According to r2SCAN meta-GGA, tetragonal Y2MgSi2 (No. 127) has a wavelength (dip in reflectance) of 410 nm and a reflectance (dip in reflectance) of 45 %.
At the r2SCAN meta-GGA level, NdOs4P12 (Im-3) shows a wavelength (dip in reflectance) of 520 nm and a reflectance (dip in reflectance) of 40 %.
According to r2SCAN meta-GGA, cubic Sc2HgTl (No. 225) has a wavelength (dip in reflectance) of 690 nm and a reflectance (dip in reflectance) of 50 %.
At the r2SCAN meta-GGA level, Ti4Rh3Pd2 (C2/m) shows a wavelength (dip in reflectance) of 620 nm and a reflectance (dip in reflectance) of 52 %.
At the r2SCAN meta-GGA level, MgTi5Mn4 (P4/mmm) shows a wavelength (dip in reflectance) of 460 nm and a reflectance (dip in reflectance) of 52 %.
At the r2SCAN meta-GGA level, tetragonal yttrium tetraboride (YB4) (No. 127) shows a wavelength (dip in reflectance) of 530 nm and a reflectance (dip in reflectance) of 29 %.
At the r2SCAN+rVV10 level, monoclinic AgS4 (No. 12) shows a wavelength (dip in reflectance) of 720 nm and a reflectance (dip in reflectance) of 19 %.
At the r2SCAN meta-GGA level, YScZn (P63/mmc) shows a wavelength (dip in reflectance) of 570 nm and a reflectance (dip in reflectance) of 35 %.
At the r2SCAN meta-GGA level, Mg3Ni2Sn3 (Cmcm) shows a wavelength (dip in reflectance) of 600 nm and a reflectance (dip in reflectance) of 53 %.
At the r2SCAN meta-GGA level, cubic Sc3Zn3O (No. 227) shows a wavelength (dip in reflectance) of 410 nm and a reflectance (dip in reflectance) of 36 %.
According to r2SCAN meta-GGA, HfNi4B4 (P42/nmc) has a wavelength (dip in reflectance) of 720 nm and a reflectance (dip in reflectance) of 50 %.
According to r2SCAN meta-GGA, orthorhombic Zr3Ir2Cu (No. 65) has a wavelength (dip in reflectance) of 430 nm and a reflectance (dip in reflectance) of 33 %.
According to r2SCAN meta-GGA, LaCu2GaP (I4mm) has a wavelength (dip in reflectance) of 680 nm and a reflectance (dip in reflectance) of 45 %.
At the r2SCAN meta-GGA level, VZn2In (P4/mmm) shows a wavelength (dip in reflectance) of 410 nm and a reflectance (dip in reflectance) of 49 %.
According to r2SCAN meta-GGA, tetragonal SrRhZnGe2 (No. 119) has a wavelength (dip in reflectance) of 660 nm and a reflectance (dip in reflectance) of 30 %.
According to r2SCAN meta-GGA, tetragonal ZrTiCo (No. 129) has a wavelength (dip in reflectance) of 510 nm and a reflectance (dip in reflectance) of 49 %.